r2SCAN+rVV10 predicts that a surface O atom (bonded to 3 Ga; 1.5 Å below the surface's top heavy atom) of bare amorphous InGaZnO4 (remark: one small patch, and a learned potential made the glass) has a smallest bond length d(O–Ga) of 1.85 Å and a maximum O–Ga bond length of 1.92 Å.